Computed values

We ran r²SCAN on AgCu3 (space group Pmma) and found that its elastic constant C11 is 175 GPa, its elastic constant C12 is 127 GPa, its elastic constant C13 is 125 GPa, its elastic constant C22 is 171 GPa, its elastic constant C23 is 127 GPa and its elastic constant C33 is 169 GPa.
When AlN3Sr3 (space group P2_1/c) is calculated with r²SCAN, the elastic constant C46 is 8.1 GPa.
We ran r²SCAN on GeNi2Y2 (space group C2/c) and found that its elastic constant C44 is 42.2 GPa, its elastic constant C55 is 46.4 GPa, its elastic constant C66 is 39.5 GPa, its elastic constant C15 is -10.1 GPa, its elastic constant C25 is 5.8 GPa and its elastic constant C35 is -12.6 GPa.
We ran r2SCAN+U on Ge2MgNiO6 (space group C2/c) and found that its elastic constant C46 is -4.4 GPa.